{"compound": "lanthanum titanium oxide (La3Ti4O12)", "space_group": "Amm2", "system": "neutral V_O center (site 4 of 5), 38-atom supercell", "method": "r²SCAN", "mean radial shift ⟨Δr⟩ of the defect's first neighbours (negative if inward) [Å]": 0.036, "maximum host-atom displacement [Å]": 0.235}
{"compound": "La8SiBi5", "space_group": "I-4", "system": "neutral V_La center (8-fold site), 28-atom supercell", "method": "r²SCAN", "mean radial shift ⟨Δr⟩ of the defect's first neighbours (negative if inward) [Å]": 0.021, "maximum host-atom displacement [Å]": 0.370}
{"compound": "Zn4SnGeO8", "space_group": "C2/m", "system": "neutral Sn_Zn center (6-fold site), 28-atom supercell", "method": "r²SCAN", "mean radial shift ⟨Δr⟩ of the defect's first neighbours (negative if inward) [Å]": -0.052, "maximum host-atom displacement [Å]": 0.303}
{"compound": "K2PbSnAs2", "space_group": "P3m1", "system": "neutral K vacancy (3-fold site), 24-atom cell", "method": "r²SCAN", "mean radial shift ⟨Δr⟩ of the defect's first neighbours (negative if inward) [Å]": 0.003, "maximum host-atom displacement [Å]": 0.046}
{"compound": "MnCr2TeO8", "space_group": "Cmmm", "system": "neutral V_Cr center, 24-atom supercell", "method": "r²SCAN", "remark": "not the ground state", "mean radial shift ⟨Δr⟩ of the defect's first neighbours (negative if inward) [Å]": 0.101, "maximum host-atom displacement [Å]": 0.222}
{"compound": "scandium nickel phosphide (ScNi2P2)", "space_group": "I4/mmm", "system": "neutral Sc_Ni center, 25-atom supercell", "method": "r²SCAN", "mean radial shift ⟨Δr⟩ of the defect's first neighbours (negative if inward) [Å]": 0.167, "maximum host-atom displacement [Å]": 0.174}
{"compound": "scandium indium aluminum nitride (ScIn2AlN4)", "space_group": "R-3m", "system": "neutral In_Sc center, 32-atom supercell", "method": "GGA-PBEsol", "mean radial shift ⟨Δr⟩ of the defect's first neighbours (negative if inward) [Å]": 0.047, "maximum host-atom displacement [Å]": 0.053}
{"compound": "TiHf2C2N", "space_group": "P3m1", "system": "neutral V_Ti center, 24-atom supercell", "method": "r²SCAN", "mean radial shift ⟨Δr⟩ of the defect's first neighbours (negative if inward) [Å]": 0.101, "maximum host-atom displacement [Å]": 0.124}
{"compound": "InGa7As2Sb6", "space_group": "P1", "system": "neutral V_As center (next to 2 Ga and 2 In), 32-atom supercell", "method": "GGA-PBEsol", "mean radial shift ⟨Δr⟩ of the defect's first neighbours (negative if inward) [Å]": -0.267, "maximum host-atom displacement [Å]": 0.701}
{"compound": "intermetallic TaMoCuAl8", "space_group": "Cm", "system": "neutral Mo_Al center (next to 7 Al, 3 Cu and 2 Mo), 33-atom supercell", "method": "r²SCAN", "mean radial shift ⟨Δr⟩ of the defect's first neighbours (negative if inward) [Å]": -0.020, "maximum host-atom displacement [Å]": 0.121}
{"compound": "In4Ga2PAs5", "space_group": "Pmm2", "system": "neutral V_As center (site 4 of 5), 24-atom supercell", "method": "r²SCAN", "mean radial shift ⟨Δr⟩ of the defect's first neighbours (negative if inward) [Å]": -0.187, "maximum host-atom displacement [Å]": 0.984}
{"compound": "intermetallic Ti4MoRu3", "space_group": "P4/mmm", "system": "neutral Ru_Ti center (next to 4 Mo and 4 Ru), 32-atom supercell", "method": "r²SCAN", "mean radial shift ⟨Δr⟩ of the defect's first neighbours (negative if inward) [Å]": -0.002, "maximum host-atom displacement [Å]": 0.097}
{"compound": "intermetallic LaCoIn5", "space_group": "P4/mmm", "system": "neutral In_Co center, 28-atom supercell", "method": "r²SCAN", "mean radial shift ⟨Δr⟩ of the defect's first neighbours (negative if inward) [Å]": 0.197, "maximum host-atom displacement [Å]": 0.202}
{"compound": "hafnium niobium aluminum carbide (HfNb6AlC4)", "space_group": "P-6m2", "system": "neutral V_Nb center (site 3 of 3), 48-atom supercell", "method": "r²SCAN", "mean radial shift ⟨Δr⟩ of the defect's first neighbours (negative if inward) [Å]": 0.057, "maximum host-atom displacement [Å]": 0.090}
{"compound": "intermetallic Pd6Ag5Sn", "space_group": "P2/m", "system": "neutral Ag_Pd center (next to 6 Ag, 4 Pd and 2 Sn), 24-atom supercell", "method": "r²SCAN", "mean radial shift ⟨Δr⟩ of the defect's first neighbours (negative if inward) [Å]": 0.016, "maximum host-atom displacement [Å]": 0.085}
{"compound": "intermetallic Ag4CuIn", "space_group": "P3m1", "system": "neutral V_In center, 24-atom supercell", "method": "r²SCAN", "mean radial shift ⟨Δr⟩ of the defect's first neighbours (negative if inward) [Å]": -0.084, "maximum host-atom displacement [Å]": 0.706}
{"compound": "InPO4", "space_group": "I-4", "system": "neutral P-on-In antisite, 30-atom cell", "method": "r²SCAN", "mean radial shift ⟨Δr⟩ of the defect's first neighbours (negative if inward) [Å]": -0.142, "maximum host-atom displacement [Å]": 1.527}
{"compound": "scandium nickel phosphide (Sc2Ni12P7)", "space_group": "P-6", "system": "neutral V_P center (3-fold site), 42-atom supercell", "method": "r²SCAN", "mean radial shift ⟨Δr⟩ of the defect's first neighbours (negative if inward) [Å]": -0.100, "maximum host-atom displacement [Å]": 0.142}
{"compound": "intermetallic Ti5Ru6Zn", "space_group": "Immm", "system": "neutral Zn_Ti center (site 1 of 3), 24-atom supercell", "method": "r²SCAN", "mean radial shift ⟨Δr⟩ of the defect's first neighbours (negative if inward) [Å]": 0.013, "maximum host-atom displacement [Å]": 0.055}
{"compound": "intermetallic Au14AgAl", "space_group": "P4/mmm", "system": "neutral V_Au center (site 1 of 5), 32-atom supercell", "method": "r²SCAN", "mean radial shift ⟨Δr⟩ of the defect's first neighbours (negative if inward) [Å]": -0.067, "maximum host-atom displacement [Å]": 0.081}
{"compound": "barium lutetium iridium oxide (Ba2LuIrO6)", "space_group": "Fm-3m", "system": "neutral Lu_Ba center, 30-atom supercell", "method": "r²SCAN", "mean radial shift ⟨Δr⟩ of the defect's first neighbours (negative if inward) [Å]": -0.106, "maximum host-atom displacement [Å]": 0.786}
{"compound": "intermetallic ScHfMo4", "space_group": "F-43m", "system": "neutral V_Sc center, 24-atom supercell", "method": "r²SCAN", "mean radial shift ⟨Δr⟩ of the defect's first neighbours (negative if inward) [Å]": -0.006, "maximum host-atom displacement [Å]": 0.011}
{"compound": "intermetallic Nb2V3Fe", "space_group": "P63/mmc", "system": "neutral v_V center, 36-atom supercell", "method": "GGA-PBEsol", "mean radial shift ⟨Δr⟩ of the defect's first neighbours (negative if inward) [Å]": -0.090, "maximum host-atom displacement [Å]": 0.161}
{"compound": "intermetallic BaSr2Zn", "space_group": "C2/m", "system": "neutral V_Zn center, 32-atom supercell", "method": "r²SCAN", "mean radial shift ⟨Δr⟩ of the defect's first neighbours (negative if inward) [Å]": 0.059, "maximum host-atom displacement [Å]": 0.086}